Computed values

crystal  case  method  remark  relative energy of the final state (zero = neutral passivated site alone + H2 gas) [eV]
unsaturated bond on a Si atom bonded to three N atoms, close to the interface of Si3N4 on the polar faces of Al0.25Ga0.75N  5.1 Å into the amorphous Si3N4 from interface 2, the N face, (000-1), of Al0.25Ga0.75N against Si3N4, total charge 0, reaction: Si-H + H′2 → Si-H′ + HH′  DFT (r2SCAN)  one path at one site in one model; the products have a lower arrangement; not checked against measurements  2.17